| crystal | space group | case | functional | result |
|---|---|---|---|---|
| WCo3 | Pm-3n | spins ferromagnetic | AM05 | density of electronic states g(E) within roughly 0.2 eV on either side of the Fermi level 1.153 states/eV per atom; near-EF spin polarization -76.96 %; max. atomic spin moment ms 0.937 μB |
| Mg₃ZnN₂O | P4/mmm | - | r2SCAN | bulk modulus B0 131 GPa |